Calculated properties

According to r2SCAN+U and HSE06, Nd2Mo2O7 (I41/a) has a static dielectric constant ε_0 of 26.1.

At the r2SCAN level, Ba3SrTa2O9 (P6_3/m) shows a static dielectric constant ε_0 of 19.6.

According to r2SCAN+U and HSE06, FeGa2F9 (P-3m1) has a static dielectric constant ε_0 of 6.5.

At the r2SCAN and HSE06 level, rock-salt manganese(II) selenide shows a static dielectric constant ε_0 of 24.3. When MnSe (Fm-3m) is measured, the static permittivity is 22.6 (α, infrared reflectivity dispersion analysis).

According to r2SCAN and r2SCAN+rVV10, In2Te2S (I4_1md) has a static dielectric constant ε_0 of 8.7.

At the r2SCAN and r2SCAN+rVV10 level, Tl2ZrS3 (P21/m) shows a static dielectric constant ε_0 of 27.2.

At the r2SCAN and HSE06 level, LuCu2O4 (I4_1/a) shows a static dielectric constant ε_0 of 11.6.

According to r2SCAN, Mg2ZnN2 (I4/mmm) has a static dielectric constant ε_0 of 12.4.

At the r2SCAN level, BaIn2(P2O7)2 (C2/c) shows a static dielectric constant ε_0 of 9.8.

According to r2SCAN, BaSrCr2O8 (R-3) has a static dielectric constant ε_0 of 9.9.

According to r2SCAN+U+rVV10 and HSE06, Bi2FeO(SeO3)2Cl3 (P21/m) has a static dielectric constant ε_0 of 22.6.

According to r2SCAN and r2SCAN+rVV10, sodium tetrahydroxoborate (P2_1/c) has a static dielectric constant ε_0 of 4.5.

According to r2SCAN, Sr2(SO3)(SO4) (Cm) has a static dielectric constant ε_0 of 6.8.

At the r2SCAN and r2SCAN+rVV10 level, K2NaBP2 (C2/m) shows a static dielectric constant ε_0 of 8.2.

At the r2SCAN level, CaCuRhF6 (P4_2nm) shows a static dielectric constant ε_0 of 10.4.

At the PBEsol+U level, FeHfF6 (Immm) shows a static dielectric constant ε_0 of 6.1.